Simulation summary

When the etch step CF4(g) → CF3 (on 1 Au) + F (on 3 Au) (CF4 breaking its C-F bond) on bare Au(111) surface (1.16 nm² supercell) is calculated with r2SCAN+rVV10, the r(F-C) at the TS, bond broken is 2.25 Å and the lower bound on the barrier's imaginary frequency along the reaction coordinate at the transition state is 191 cm^-1.